Relaxed structures from a DFT study of interstitial C at the threading screw (c-type) dislocation in AlN (P63mc)

They can include metastable forms and reference structures, such as a clean host or a free molecule. Learned potentials proposed many of the starting structures, and made any amorphous part.

The defect in the dipole's cell (Al336CN336, charge +2), relaxed in r2SCAN:
673
Lattice="17.0646 -18.8737 2.4891 20.2065 18.8737 -2.4891 0 0 9.9566" pbc="T T T"
N 17.399 11.652 -1.362
N 26.65 11.687 -1.403
N 15.887 14.295 -1.404
N 20.477 11.679 -1.211
N 23.563 11.692 -1.229
Al 14.235 9.881 -1.061
N 18.934 14.383 -1.095
N 22.018 14.398 -1.032
Al 15.801 7.216 -0.851
Al 26.67 9.891 -0.857
Al 15.819 12.513 -0.866
Al 17.361 9.864 -0.79
Al 18.901 7.179 -0.667
Al 25.104 7.202 -0.74
Al 20.461 9.873 -0.663
Al 23.563 9.888 -0.687
Al 25.126 12.58 -0.662
N 20.444 17.095 -0.744
Al 17.342 4.499 -0.579
Al 22.004 7.184 -0.631
Al 18.917 12.553 -0.632
Al 22.019 12.574 -0.567
Al 20.444 4.491 -0.487
Al 23.552 4.494 -0.534
Al 17.357 15.202 -0.503
Al 20.468 15.254 -0.361
N 34.351 1.789 -0.066
N 4.91 4.505 -0.094
Al 1.81 0.877 0.138
Al 4.903 0.882 0.112
N 7.977 4.617 0.092
Al 14.105 -0.921 0.187
Al 26.502 -0.935 0.19
N 9.333 2.079 0.174
Al 7.944 0.929 0.254
Al 35.982 0.854 0.255
N 32.841 4.493 0.335
N 31.125 1.737 0.364
N 9.596 7.208 0.38
Al 15.762 -3.578 0.487
Al 32.813 0.814 0.486
Al 6.458 3.597 0.488
N 11.152 9.89 0.503
N 11.065 -4.5 0.609
N 11.158 4.507 0.572
Al 29.629 -1.585 0.661
Al 11.064 1.505 0.67
N 12.71 7.207 0.731
Al 28.064 -3.834 0.828
Al 12.663 -3.522 0.828
N 29.727 4.512 0.756
Al 7.98 6.352 0.796
N 14.263 9.896 0.84
Al 9.45 3.778 0.876
N 28.193 7.195 0.912
N 12.872 1.963 1.025
Al 31.314 3.575 1.048
N 15.819 7.207 1.05
N 26.638 9.878 1.042
N 15.855 12.549 1.025
N 7.982 -4.481 1.068
N 31.4 -2.01 1.138
N 26.611 4.51 1.143
N 14.28 4.554 1.074
Al 11.119 6.307 1.145
N 17.378 9.876 1.107
Al 11.134 -6.277 1.195
Al 29.739 -6.316 1.214
N 9.565 -1.728 1.233
N 28.167 1.825 1.225
N 18.906 7.17 1.233
N 25.081 7.193 1.157
N 20.462 9.881 1.237
N 23.547 9.894 1.213
N 25.099 12.596 1.239
Al 9.575 -8.978 1.347
N 17.343 4.469 1.321
Al 29.783 6.311 1.337
N 21.997 7.177 1.27
Al 12.674 8.999 1.281
N 18.933 12.581 1.266
N 22.011 12.597 1.333
N 4.908 -4.474 1.362
N 20.44 4.467 1.414
N 23.536 4.475 1.367
Al 14.232 11.689 1.412
N 17.4 15.263 1.386
Al 9.569 -3.608 1.521
N 6.431 -1.772 1.542
N 25.07 1.782 1.54
Al 12.703 3.685 1.542
Al 14.236 6.343 1.549
Al 28.224 8.994 1.492
N 20.466 15.293 1.536
Al 8.022 -6.292 1.567
Al 31.341 -3.784 1.582
N 15.764 1.746 1.559
N 18.873 1.765 1.645
N 21.978 1.768 1.649
Al 28.192 3.671 1.601
Al 15.791 9 1.589
N 3.35 -1.771 1.696
N 34.37 -1.794 1.708
Al 26.653 6.32 1.658
Al 25.107 8.989 1.728
Al 17.365 11.655 1.722
Al 26.659 11.657 1.681
Al 15.775 14.337 1.674
Al 29.652 0.979 1.802
Al 17.333 6.29 1.789
Al 18.903 8.971 1.782
Al 22.008 8.98 1.83
Al 6.476 -3.606 1.931
N 20.402 -0.927 1.949
Al 15.767 3.604 1.893
Al 25.091 3.612 1.949
Al 20.444 6.283 1.896
Al 23.549 6.292 1.855
Al 20.467 11.665 1.868
Al 23.566 11.68 1.851
N 17.289 -0.933 1.972
N 23.477 -0.93 1.958
N 26.435 -0.912 2.035
N 1.79 0.918 2.038
N 4.898 0.93 2.017
Al 18.919 14.336 1.986
Al 22.021 14.366 2.046
Al 3.369 -3.605 2.096
N 14.084 -0.98 2.107
N 7.947 0.946 2.12
N 35.942 0.899 2.141
Al 18.876 3.596 2.052
Al 21.985 3.596 2.068
N 18.863 -3.615 2.24
N 21.975 -3.617 2.241
Al 7.886 -0.881 2.232
N 29.334 -0.768 2.224
Al 10.669 -0.701 2.212
Al 14.132 0.946 2.172
Al 26.567 0.907 2.19
Al 32.67 -1.197 2.347
Al 17.307 0.907 2.315
Al 20.417 0.906 2.34
Al 23.516 0.906 2.314
Al 20.463 17.051 2.316
N 18.86 -14.383 2.373
N 20.424 -6.3 2.422
N 15.746 -3.62 2.382
N 25.086 -3.621 2.365
Al 35.944 -0.952 2.445
Al 1.805 -0.919 2.416
Al 4.9 -0.911 2.358
N 32.747 0.791 2.427
N 10.981 1.016 2.441
N 6.472 3.624 2.394
N 15.739 -14.386 2.51
N 20.422 -11.683 2.497
N 18.87 -8.994 2.526
N 21.977 -8.981 2.54
N 17.315 -6.303 2.49
N 23.539 -6.307 2.498
N 17.313 -11.693 2.551
N 23.519 -11.646 2.597
Al 18.85 -1.785 2.642
Al 21.939 -1.788 2.643
N 14.202 -11.684 2.75
N 15.765 -9.005 2.655
N 25.097 -8.994 2.706
N 14.207 -6.34 2.7
N 26.642 -6.322 2.735
N 12.633 -3.681 2.732
N 28.17 -3.676 2.686
Al 15.73 -1.768 2.715
Al 24.971 -1.79 2.734
Al 3.357 1.779 2.707
N 9.553 3.706 2.735
N 8.025 6.334 2.696
Al 27.899 -1.845 2.755
Al 6.438 1.788 2.786
Al 17.328 -15.302 2.944
Al 20.427 -15.297 2.885
N 12.647 -8.993 2.918
Al 20.416 -4.483 2.889
Al 34.396 1.711 2.91
N 31.302 3.621 2.937
Al 17.32 -4.48 2.958
Al 23.516 -4.492 2.951
Al 9.491 1.862 3.047
Al 4.912 4.487 2.981
N 11.16 6.288 3.046
Al 18.881 -12.598 3.063
Al 21.973 -12.586 3.086
N 11.088 -11.68 3.055
Al 20.427 -9.888 3.11
Al 18.878 -7.185 3.067
Al 21.97 -7.18 3.076
N 11.087 -6.302 3.096
N 29.76 -6.294 3.114
Al 14.226 -15.298 3.178
Al 15.782 -12.592 3.194
Al 17.336 -9.896 3.166
Al 23.514 -9.869 3.207
N 9.54 -8.99 3.246
Al 15.789 -7.202 3.204
Al 25.065 -7.198 3.238
Al 14.239 -4.535 3.178
Al 26.6 -4.52 3.207
Al 7.978 4.531 3.224
N 29.748 6.291 3.239
N 12.714 8.986 3.182
Al 12.72 -1.956 3.315
N 14.273 11.699 3.314
Al 14.235 -9.884 3.363
Al 26.633 -9.877 3.444
N 9.425 -3.72 3.39
N 31.378 -3.748 3.382
N 12.669 3.53 3.439
Al 32.907 4.524 3.364
N 14.251 6.277 3.443
N 28.198 8.987 3.392
Al 12.68 -12.572 3.46
Al 12.682 -7.195 3.497
Al 28.182 -7.193 3.533
N 7.962 -6.327 3.468
Al 31.448 1.895 3.534
N 28.13 3.676 3.485
Al 9.568 7.202 3.451
N 15.813 8.983 3.487
N 26.625 6.315 3.557
N 25.091 8.989 3.627
Al 11.128 9.901 3.584
N 17.384 11.679 3.618
N 26.642 11.669 3.581
N 15.867 14.408 3.577
Al 11.129 -9.882 3.662
Al 11.101 -4.509 3.676
Al 29.765 -4.489 3.678
Al 11.076 4.506 3.67
N 17.35 6.268 3.688
N 18.915 8.97 3.681
N 22.008 8.977 3.73
N 6.432 -3.573 3.84
N 10.96 -1.362 3.804
N 29.695 1.17 3.85
N 15.785 3.562 3.783
Al 29.766 4.517 3.82
N 20.45 6.267 3.795
N 23.543 6.272 3.757
Al 12.665 7.198 3.82
N 20.472 11.683 3.769
N 23.56 11.694 3.75
Al 9.572 -7.201 3.857
N 18.886 3.569 3.95
N 25.084 3.571 3.856
Al 14.23 9.895 3.913
N 18.931 14.393 3.89
N 22.024 14.399 3.947
N 3.347 -3.573 3.995
Al 29.789 -0.762 4.015
N 21.987 3.568 3.967
Al 28.216 7.209 3.982
N 7.9 -0.862 4.079
N 14.122 0.865 4.086
N 26.575 0.863 4.06
Al 14.197 4.489 4.128
Al 15.776 7.192 4.125
Al 26.664 9.88 4.125
Al 15.804 12.572 4.08
Al 7.973 -4.589 4.186
Al 9.286 -2.049 4.21
N 17.305 0.874 4.208
N 20.425 0.876 4.238
N 23.525 0.873 4.215
Al 12.453 1.764 4.235
Al 27.996 1.977 4.225
Al 26.62 4.569 4.238
Al 25.092 7.212 4.239
Al 17.346 9.874 4.182
N 20.487 17.103 4.219
N 32.724 -1.249 4.281
N 1.791 -0.882 4.314
N 4.879 -0.876 4.256
N 35.938 -0.89 4.339
Al 18.887 7.179 4.309
Al 21.995 7.187 4.349
Al 20.454 9.875 4.315
Al 23.557 9.892 4.292
Al 18.913 12.562 4.349
Al 25.125 12.582 4.316
Al 4.911 -4.503 4.441
Al 17.311 4.491 4.396
Al 23.537 4.498 4.446
Al 22.018 12.576 4.413
N 18.887 -1.814 4.54
N 22 -1.813 4.544
Al 20.43 4.491 4.491
Al 17.376 15.241 4.488
N 15.799 -1.826 4.61
N 25.136 -1.805 4.636
N 3.371 1.805 4.608
Al 15.703 1.802 4.58
Al 25.071 1.806 4.649
Al 20.481 15.261 4.611
Al 6.437 -1.806 4.681
N 28.328 -1.726 4.693
N 6.511 1.81 4.687
Al 18.857 1.804 4.715
Al 21.974 1.802 4.728
N 17.309 -15.28 4.842
N 20.423 -15.267 4.785
N 20.438 -4.501 4.789
Al 34.452 -1.92 4.761
Al 3.356 -1.813 4.779
N 34.454 1.849 4.821
N 17.327 -4.51 4.857
N 23.566 -4.5 4.854
C 31.584 -1.201 4.91
N 9.69 1.862 4.902
N 4.936 4.497 4.884
N 18.874 -12.586 4.963
N 21.985 -12.57 4.987
N 20.434 -9.886 5.01
N 18.881 -7.198 4.967
N 21.995 -7.187 4.977
Al 17.341 -0.883 5.044
Al 20.434 -0.886 5.029
N 14.189 -15.306 5.065
N 15.758 -12.591 5.091
N 17.327 -9.903 5.065
N 23.545 -9.869 5.106
N 15.786 -7.232 5.102
N 25.118 -7.186 5.135
N 14.263 -4.618 5.073
N 26.712 -4.472 5.099
N 12.909 -2.076 5.147
Al 23.542 -0.881 5.053
Al 26.71 -0.88 5.095
Al 1.829 0.876 5.116
Al 4.939 0.88 5.1
N 8.054 4.519 5.114
Al 14.302 -0.925 5.215
Al 8.128 0.925 5.185
Al 36.008 0.86 5.21
Al 17.318 -17.107 5.254
N 14.21 -9.888 5.261
N 26.673 -9.877 5.343
Al 18.885 -3.58 5.319
Al 21.988 -3.584 5.316
N 32.918 4.606 5.27
N 9.611 7.199 5.349
Al 18.882 -14.398 5.45
N 12.655 -12.563 5.352
N 12.65 -7.209 5.399
N 28.244 -7.18 5.432
Al 15.789 -3.594 5.448
Al 25.096 -3.583 5.449
N 31.495 2.122 5.376
Al 20.433 -6.278 5.501
Al 6.482 3.581 5.481
N 11.16 9.888 5.482
Al 15.786 -14.403 5.574
Al 17.34 -11.696 5.626
Al 20.431 -11.687 5.575
N 11.096 -9.894 5.563
Al 18.886 -8.985 5.603
Al 21.978 -8.975 5.621
Al 17.34 -6.285 5.565
Al 23.536 -6.28 5.582
N 11.088 -4.505 5.574
N 29.83 -4.432 5.595
N 11.177 4.505 5.563
Al 23.517 -11.665 5.685
Al 15.8 -9 5.735
Al 11.184 -1.494 5.652
Al 33.009 1.323 5.713
N 29.737 4.502 5.738
N 12.707 7.194 5.717
Al 14.245 -11.673 5.822
Al 25.086 -8.98 5.784
N 9.542 -7.202 5.758
Al 14.27 -6.345 5.795
Al 26.649 -6.279 5.804
Al 28.22 -3.495 5.763
Al 9.58 3.534 5.796
Al 8.021 6.298 5.767
N 14.265 9.884 5.813
Al 12.799 -3.769 5.86
Al 29.805 1.624 5.897
N 28.187 7.209 5.882
Al 12.684 -8.989 5.996
N 9.373 -1.958 6.021
N 14.266 4.485 6.011
N 15.812 7.186 6.021
N 26.647 9.902 6.024
N 15.857 12.533 5.977
Al 11.132 -11.672 6.138
N 7.97 -4.55 6.09
N 28.017 1.964 6.068
Al 31.437 3.839 6.104
N 26.595 4.556 6.141
Al 11.117 6.288 6.135
N 25.078 7.211 6.138
N 17.376 9.866 6.079
Al 11.133 -6.297 6.161
Al 29.748 -6.26 6.187
N 12.677 1.736 6.18
N 18.906 7.169 6.209
N 21.998 7.178 6.249
N 20.462 9.883 6.215
N 23.548 9.902 6.192
N 18.93 12.586 6.247
N 25.11 12.608 6.215
Al 9.578 -8.986 6.323
N 4.909 -4.47 6.34
N 31.522 -1.48 6.317
N 17.343 4.472 6.298
N 23.541 4.468 6.346
Al 29.771 6.334 6.308
Al 12.678 8.987 6.258
N 22.015 12.6 6.311
N 20.445 4.466 6.391
Al 14.244 11.665 6.39
N 17.408 15.292 6.378
Al 9.548 -3.674 6.547
Al 31.356 -3.591 6.453
N 15.812 1.773 6.483
Al 12.679 3.617 6.468
Al 14.23 6.298 6.502
Al 28.228 9.009 6.471
N 20.482 15.299 6.509
Al 8.016 -6.336 6.57
N 34.504 -1.763 6.646
N 6.483 -1.744 6.576
N 25.111 1.741 6.553
N 18.892 1.766 6.616
N 21.999 1.762 6.63
Al 28.148 3.708 6.626
Al 26.646 6.35 6.65
Al 15.79 8.982 6.562
N 3.375 -1.768 6.68
Al 25.11 9.007 6.708
Al 17.373 11.637 6.698
Al 26.682 11.692 6.659
Al 15.87 14.255 6.676
Al 17.334 6.289 6.767
Al 23.552 6.292 6.833
Al 18.905 8.968 6.759
Al 22.01 8.982 6.807
Al 20.471 11.668 6.846
Al 23.575 11.688 6.828
Al 6.484 -3.602 6.91
N 17.341 -0.932 6.949
N 20.445 -0.928 6.928
N 23.571 -0.936 6.945
Al 15.774 3.608 6.87
Al 25.098 3.6 6.926
Al 20.446 6.283 6.873
N 26.808 -0.999 7.034
N 1.816 0.92 7.018
N 4.941 0.931 6.995
Al 18.882 3.597 7.026
Al 21.991 3.593 7.047
Al 18.936 14.347 6.966
Al 22.035 14.37 7.024
Al 3.377 -3.602 7.078
N 14.298 -0.94 7.079
N 35.967 0.925 7.119
N 8.15 0.979 7.106
N 17.314 -17.075 7.155
N 18.883 -3.615 7.219
N 21.998 -3.619 7.215
Al 8.12 -0.942 7.179
Al 11.567 0.726 7.17
Al 14.355 0.889 7.183
Al 26.697 0.909 7.163
N 25.118 -3.632 7.341
Al 4.943 -0.909 7.34
Al 17.345 0.909 7.288
Al 20.437 0.905 7.317
Al 23.545 0.902 7.302
Al 20.498 17.046 7.315
N 18.882 -14.381 7.35
N 20.436 -6.3 7.4
N 15.772 -3.622 7.354
N 11.271 -0.991 7.411
Al 1.841 -0.916 7.398
Al 36.05 -0.926 7.442
Al 33.145 -0.831 7.421
Al 30.373 -0.542 7.421
N 6.492 3.618 7.377
N 15.794 -14.349 7.473
N 17.333 -11.68 7.526
N 20.436 -11.686 7.476
N 18.881 -8.991 7.503
N 21.989 -8.989 7.52
N 17.327 -6.303 7.465
N 23.55 -6.305 7.48
N 32.92 1.019 7.459
N 23.545 -11.676 7.581
N 15.778 -8.992 7.634
Al 18.885 -1.784 7.623
Al 21.988 -1.791 7.616
N 14.231 -11.646 7.721
N 25.105 -9.001 7.68
N 14.225 -6.326 7.695
N 26.664 -6.335 7.691
N 12.694 -3.695 7.718
N 28.236 -3.667 7.675
Al 15.806 -1.784 7.736
Al 25.114 -1.791 7.669
N 29.87 1.124 7.682
Al 3.385 1.781 7.682
Al 6.509 1.77 7.721
N 9.608 3.684 7.702
N 8.036 6.339 7.659
Al 17.354 -15.297 7.918
Al 20.446 -15.298 7.862
N 12.651 -8.983 7.895
Al 17.337 -4.483 7.932
Al 20.432 -4.482 7.866
Al 23.533 -4.487 7.935
Al 18.893 -12.595 8.041
N 11.095 -11.668 8.042
Al 18.887 -7.184 8.044
Al 12.753 -1.847 8.013
Al 34.515 1.829 8.014
N 31.341 3.697 7.982
Al 4.923 4.479 7.963
N 11.164 6.304 8.036
Al 14.295 -15.198 8.128
Al 21.987 -12.595 8.067
Al 17.346 -9.886 8.145
Al 20.435 -9.889 8.088
Al 21.98 -7.184 8.054
N 11.092 -6.276 8.061
N 29.793 -6.297 8.085
Al 26.625 -4.538 8.141
Al 15.806 -12.562 8.168
Al 23.528 -9.887 8.182
N 9.543 -8.97 8.224
Al 15.802 -7.193 8.191
Al 25.078 -7.203 8.205
Al 14.27 -4.518 8.205
Al 8.006 4.54 8.152
N 29.741 6.3 8.203
N 12.716 8.987 8.158
Al 14.248 -9.859 8.342
N 31.483 -3.698 8.338
Al 28.151 -1.961 8.265
Al 9.519 1.963 8.295
N 12.821 3.724 8.338
N 14.277 11.672 8.294
Al 12.722 -12.503 8.44
Al 26.638 -9.887 8.419
N 9.581 -3.516 8.444
Al 31.352 1.904 8.403
Al 32.941 4.548 8.408
N 14.291 6.329 8.403
Al 9.568 7.198 8.434
N 28.199 8.988 8.37
Al 12.686 -7.182 8.47
Al 28.194 -7.194 8.508
N 8.002 -6.269 8.465
N 28.194 3.579 8.517
N 26.645 6.291 8.546
N 15.827 8.991 8.463
Al 11.13 -9.865 8.644
Al 29.794 -4.514 8.62
Al 11.146 4.515 8.628
N 25.1 8.986 8.605
Al 11.123 9.881 8.561
Al 11.176 -4.489 8.672
N 17.364 6.274 8.669
N 23.552 6.268 8.732
N 18.926 8.963 8.659
N 22.014 8.974 8.707
Al 9.589 -7.179 8.848
N 6.465 -3.559 8.8
N 29.937 -1.441 8.811
N 11.278 1.378 8.771
N 15.816 3.574 8.779
N 25.097 3.562 8.821
Al 29.784 4.542 8.824
N 20.46 6.265 8.773
Al 12.681 7.206 8.787
N 18.905 3.569 8.926
N 21.999 3.566 8.945
N 3.367 -3.571 8.976
N 14.335 0.868 9.031
Al 28.221 7.211 8.97
Al 8.057 -4.479 9.143
N 8.128 -0.861 9.094
N 26.695 0.84 9.075
Al 14.278 4.594 9.126
Al 9.807 -1.754 9.248
N 4.939 -0.875 9.232
N 32.986 -0.898 9.241
N 17.358 0.874 9.187
N 20.445 0.875 9.216
N 23.551 0.87 9.196
Al 12.955 2.058 9.169
Al 26.648 4.522 9.213
Al 31.617 -2.117 9.292
N 1.821 -0.884 9.296
N 36.003 -0.89 9.338
Al 28.253 1.837 9.258
Al 4.943 -4.491 9.416
N 18.851 -1.813 9.522
N 21.956 -1.821 9.512
Al 6.549 -1.799 9.595
N 15.715 -1.811 9.638
N 25.029 -1.842 9.555
N 3.345 1.807 9.581
N 6.437 1.825 9.617
Al 15.808 1.807 9.62
Al 25.118 1.805 9.599
Al 18.89 1.805 9.701
Al 21.993 1.803 9.706
N 17.322 -15.268 9.819
N 20.436 -15.266 9.762
N 17.299 -4.502 9.835
N 20.417 -4.503 9.767
N 23.527 -4.516 9.834
Al 34.483 -1.861 9.773
Al 3.397 -1.81 9.752
N 18.876 -12.581 9.941
N 18.868 -7.194 9.946
N 12.528 -1.855 9.872
N 14.225 -15.247 10.03
N 21.987 -12.579 9.967
N 17.32 -9.889 10.045
N 20.428 -9.888 9.989
N 21.978 -7.194 9.953
N 26.586 -4.637 10.035
Al 17.298 -0.881 10.033
Al 20.406 -0.888 10.005
Al 23.488 -0.894 10.012
N 15.768 -12.57 10.069
N 23.533 -9.884 10.08
N 15.76 -7.2 10.088
N 25.079 -7.236 10.105
N 14.181 -4.515 10.095
N 27.906 -2.102 10.104
Al 17.348 -17.094 10.232
N 14.208 -9.876 10.241
N 12.666 -12.553 10.34
N 26.665 -9.887 10.321
Al 18.864 -3.58 10.297
Al 21.964 -3.586 10.296
Al 18.894 -14.393 10.429
N 12.635 -7.196 10.367
N 28.222 -7.207 10.412
Al 25.06 -3.612 10.413
N 11.094 -9.885 10.541
Al 17.327 -6.276 10.548
Al 20.422 -6.279 10.478
N 29.788 -4.519 10.513
Al 15.812 -14.37 10.568
Al 17.344 -11.682 10.608
Al 20.433 -11.688 10.553
Al 18.882 -8.98 10.582
Al 21.972 -8.98 10.597
Al 23.519 -6.295 10.553
Al 23.519 -11.674 10.655
Al 15.79 -8.979 10.715
N 9.544 -7.191 10.744
Al 14.251 -11.659 10.81
Al 25.068 -9.007 10.761
Al 26.591 -6.364 10.791
Al 14.228 -6.288 10.766
Al 12.681 -8.975 10.975
Al 11.13 -11.664 11.114
N 17.287 -17.074 12.133
